α-cristobalite SiO2 (101) with silanol number α_OH = 4.9 nm⁻² (single silanols), adsorbed product of the step O-Mo(NtBu)2(NMe2)* + H2S → O-Mo(NtBu)2(SH)* + HNMe2 (earlier: Mo(NtBu)2(NMe2)2 binds at O-H and loses NMe2 as HNMe2), coverage 0.61 per nm² by r2SCAN on r2SCAN+rVV10 geometries (remark: the product may have lower forms) -> shift of the vacuum level by the adsorbate (relative to the adsorbate-free surface) -0.42 eV
bond scission in Co(CO)4* to give Co(CO)3* and CO* on Si-terminated CoSi2(111) with a pre-existing Co adlayer of 5.4 atoms per nm², 1.12 nm² cell by harmonic transition-state theory on rev-vdW-DF2 (remark: this method missed its lab check on clean surfaces' barriers; the program warned about an electronic state; no saddle, as the path falls straight to the products; may be too fast, as any rise to the separated fragments isn't counted) -> log10 of the reaction probability per collision from the gas (300 °C) 0.0
amorphous In-Ga-Zn oxide (In:Ga:Zn = 2:3:1), O atom (neighbours Ga at 1.89 Å (which has 5 O), Zn at 1.99 Å (5 O), In at 2.07 Å (3 O); 2.92 Å from the defect) at an O vacancy holding one H (charge 0; as H on metal; the missing O was bonded to 1 In and 2 Ga; nearest metals Ga at 1.8 Å, Ga at 2.0 Å, In at 2.5 Å, In at 2.6 Å and Ga at 3.5 Å) by LAK on r2SCAN geometries (remark: not checked against measurements; a learned potential made the glass; it may ionize in a larger cell; this form is never the stable one in HSE06) -> isotropic ¹⁷O hyperfine coupling -61.5 MHz, principal ¹⁷O hyperfine value (smallest in size) -54.4 MHz, principal ¹⁷O hyperfine value (middle in size) -55.1 MHz, principal ¹⁷O hyperfine value (largest in size) -74.9 MHz
W-N bond-breaking reaction in wet etching of an oxidized tungsten nitride surface (modeled as the cluster WO2(OH)-NHWO2OH) by aqueous H3PO4, 3 further explicit waters, etchant at 1 mol/L, a path on which the metal first binds the new group by PBE0-D3(BJ)/SMD//B3LYP-D4 (remark: this method missed its lab check; includes the metal's uptake of water; the metal may hold too few waters; forms with a further bridge, which can be much lower, were left out) -> Gibbs energy of the reactant complex relative to the separated reactants (25 °C) -33.2 kJ/mol, Gibbs energy of the first transition state relative to the separated reactants (W-O forms and H transfer, 25 °C) -3.0 kJ/mol, Gibbs energy of the first intermediate relative to the separated reactants (with the bond whole and a new group other than water on the metal, 25 °C) -47.3 kJ/mol, Gibbs energy of the second transition state relative to the separated reactants (W-O forms, 25 °C) -30.0 kJ/mol, Gibbs energy of the second intermediate relative to the separated reactants (with the bond whole and a new group other than water on the metal, 25 °C) -44.7 kJ/mol, Gibbs energy of the product complex relative to the separated reactants (25 °C) -100.3 kJ/mol
amorphous Al2O3 surface with 7.2 OH nm⁻², etch step *Al + *OH + HI(g) → *Al-I + H2O(g) (HI turning OH into H2O), 1.11 nm² cell by rev-vdW-DF2//r2SCAN+rVV10 (remark: not checked against measurements; a better way to the gas may need less; a higher saddle may lie on the way; a lower path may exist; one patch of a glass that a learned potential made; other bonds change too; the saddle covers only a later part of the step; the surface is metastable, as it has a lower form) -> overall barrier (largest rise from any state to a later one, desorption included) 0.55 eV
zinc oxide, (Ag(Zn)–Li(i)) defect complex, charge +1, Cs symmetry, local vibrational mode: the 4th highest of 5, mostly of atoms other than the defect's Li, in a phonon gap by r2SCAN -> share of the mode's kinetic energy (on a Zn 2.43 Å from the defect's Li) 0.02
rutile germanium dioxide, (Al(Ge)–Ga(Ge)) defect complex, charge -1, spin 1/2, about Cs symmetry, nucleus: Ga with 6 O at 1.89 to 2.05 Å, part of the defect, 2.05 Å from the atom with the most spin by DD-PBE0 on HSE06 geometries (remark: the isotropic part lacks core polarization) -> isotropic ⁶⁹Ga hyperfine coupling a -37.5 MHz, axial ⁶⁹Ga hyperfine coupling b (A∥ = a + 2b) -0.62 MHz
amorphous In-Zn-O with In:Zn = 2:1, In atom (bonded to 5 O at 2.05 to 2.28 Å), defect-free, quenched sample 4 by LAK on r2SCAN geometries (remark: such values missed their lab check, which had only other elements; a learned potential made the glass) -> quadrupole coupling C_Q of ¹¹⁵In 265 MHz
H-covered Ir(111) at a coverage of 23.6 H atoms/nm², starting from the clean surface, reaction 1/2 H2(g) → H(surface), 0.76 nm² cell by r2SCAN+rVV10 (remark: this method missed its lab check) -> mean reaction energy (from 15.7 per nm² up to this coverage) -0.11 eV
HfF4(100), ligand transfer F* + SiCl4 → Cl* + SiFCl3, which hands Cl to a top Hf atom (originally bonded to 6 F; already with 2 Cl in place of as many F), 1.52 nm² cell by r2SCAN+rVV10 (remark: not checked against measurements; other bonds change too) -> reaction energy (from the separated reactants to the separated products) 0.27 eV, reaction energy (from the separated reactants to the adsorbed products, before desorption) -0.55 eV, desorption energy of the gaseous product 0.82 eV
F_O defect in a-In-Ga-Zn-O with a cation ratio of In:Ga:Zn = 1:2:1, at an O site originally bonded to Zn at 1.99 Å, In at 2.16 Å, Ga at 2.18 Å, In at 2.23 Å by DD-PBE0 (remark: a learned potential made the glass; not checked against measurements; one site in one model) -> Fermi level, counted upwards from the conduction band minimum, at which the ion takes two electrons and parts into a neutral O vacancy and a distant ion (charge +1) -0.11 eV
Si-Br scission by HF2⁻ (aq., Si(SiH3)3-Br cluster for post-halogen-etch Si), 1 further explicit water, etchant at 1 mol/L, associative path by ωB97M-V/SMD//B3LYP-D4 (remark: this method missed its lab check; no saddle was found, so a constrained structure stands in for it; in ωB97M-V/SMD it lies below a neighboring minimum, so is no barrier from that side; with so few waters the separated reactants lie too high, so the etchant seems too reactive) -> Gibbs energy of the first transition state relative to the separated reactants (Si-F forms, 25 °C) 27.2 kJ/mol
nitrogen on the oxygen site near the interface of a-Al2O3 on a-InGaZn4O7, 0.3 Å into the amorphous Al2O3 from interface 1 by HISS (remark: one site in one model; a metastable level in HSE06; includes a wider rearrangement of the stack; the same calculation in HSE06 missed its lab check) -> transition level above valence band of amorphous InGaZn4O7 (+4/+3) 1.96 eV, transition level above valence band of amorphous InGaZn4O7 (+3/+2) 1.15 eV, transition level above valence band of amorphous InGaZn4O7 (+1/0) 1.56 eV, transition level above valence band of amorphous InGaZn4O7 (0/-1) 1.78 eV
the reaction Rh(CH2CHCH2)(CO)2* → Rh(CO)2* + CH2CHCH2* on Rh(111) precovered with 6.0 NH per nm², 1.01 nm² cell by rev-vdW-DF2 (remark: this method missed its lab check on clean surfaces' barriers; the barrier may be too high, as the path starts above the reactants' lowest state; the layer rearranges into a higher form than its reference, and a lower one may exist; DFT didn't follow the whole path) -> energy of the transition state relative to the gas-phase reactant -1.06 eV, energy of the transition state less that on the clean surface, both relative to the gas 1.68 eV
diamond-cubic Ge in Fd-3m, C on Ge's site next to P on Ge's site, net spin 0 μB at charge +1 and 1 μB at charge 0 by HSE06 (remark: a lower electronic state was found; the pair isn't bound at some charges; the carrier changes its orbital on the way; one vibration describes it poorly; such barriers missed their lab check, and real ones can be far lower) -> classical capture barrier from the configuration-coordinate curves (hole capture at charge 0) 0.14 eV
silicon, (Pt(Si)–Li(i)) defect complex, charge -1, spin 1, about Cs symmetry, nucleus: Si with 4 Si at 2.35 to 2.36 Å, 3.82 Å from the atom with the most spin, mean of 2 alike by HSE06 (remark: the ground state is unsure; sensitive to the k-mesh) -> net spin on the atom (in its Voronoi cell) 0.041 electrons, net s spin on the atom (in its PAW sphere) 0.003 electrons, net p spin on the atom (in its PAW sphere) 0.008 electrons, net d spin on the atom (in its PAW sphere) 0.004 electrons
polar orthorhombic hafnium oxide in Pca2_1, No. 29, (Si(Hf)–Y(Hf)) defect complex, charge 0, spin 1/2, about C1 symmetry, nucleus: Hf with 7 O at 2.08 to 2.34 Å, 3.38 Å from the atom with the most spin by PBEsol on HSE06 geometries (remark: a lower, rearranged state exists; the electron may be partly the host's own; the isotropic part lacks core polarization) -> isotropic ¹⁷⁷Hf hyperfine coupling a -10.9 MHz, axial ¹⁷⁷Hf hyperfine coupling b (A∥ = a + 2b) 0.33 MHz
copper at the coherent interface between Ir(111) and Ru(0001), one solute atom per 0.77 nm², matched at 1:1 surface cells, rotated by 0°, Ru strained by 0.5% and 0.5% by RPBE (remark: the same calculation in r2SCAN missed its lab check; an idealized interface, with no sites tried inside the Ru; the conductor would break within itself first) -> Rice-Wang change in the work of separation per solute atom (negative if embrittling) (solute on the Ru fracture surface) -0.15 eV
S-adsorbed ZrN(100) (θ = 14.3 S/nm², initially adsorbate-free surface), 0.84 nm² cell by r2SCAN+rVV10 (remark: a rebuilt layer, which a real surface needn't reach; from a provisional projection; its electronic state is in doubt; the slab may be too thin) -> mean ICOHP of the intact back bonds to Zr before the modification (lifted surface N bonded to 1 S of the added atoms) -3.58 eV, mean ICOHP of the intact back bonds to Zr after the modification (lifted surface N bonded to 1 S of the added atoms) -4.18 eV
the gas-phase protolysis WH2Cp2 + PH3 → WH2(PH2)Cp + CpH by r2SCAN-D4//ωB97X-D3(BJ) (remark: the same calculation in ωB97M-V missed its lab check on activation energies) -> transition-state enthalpy at 298 K (relative to the separated reactants, singlet path, step 1 of 2) 148.6 kJ/mol
tetragonal molybdenum disilicide in I4/mmm, No. 139, vacancy-mediated migration of zirconium, on Mo's site, paired with a vacancy of Mo by optB86b-vdW on r2SCAN geometries (remark: not checked against measurements; may not be converged with the cell's size) -> solute-vacancy binding energy (positive if they attract) 0.09 eV
tetragonal hafnium silicate in I4_1/amd, No. 141, (P(Si)–P(Si)) defect complex, charge 0, C1 symmetry by PBEsol at r2SCAN's lattice (remark: the structure may be metastable in r2SCAN) -> mean distance from P to 4 O neighbours (for the defect's P with the shorter distance to its nearest O) 1.549 Å, mean distance from P to 3 O neighbours (for the defect's P with the longer distance to its nearest O) 1.595 Å
amorphous Ga-Zn-O with Ga:Zn = 1:1, O atom (bonded to 3 Ga; 2.76 Å from the defect) at interstitial H (charge +1; as a hydroxyl; nearest metals Zn at 2.4 Å, Ga at 2.4 Å, Zn at 2.4 Å, Ga at 2.6 Å and Zn at 3.0 Å) by HSE06 on r2SCAN geometries (remark: such values missed their lab check; a learned potential made the glass) -> quadrupole coupling C_Q of ¹⁷O 6.25 MHz
aluminum nitride, (Be(Al)–Mg(Al)) defect complex, charge 0, spin 1, about C1 symmetry, nucleus: Be with 3 N at 1.68 to 1.70 Å, part of the defect, 2.58 Å from the atom with the most spin by HSE06 -> principal ⁹Be hyperfine value (smallest in size) 2.60 MHz, principal ⁹Be hyperfine value (middle in size) 3.66 MHz, principal ⁹Be hyperfine value (largest in size) 4.15 MHz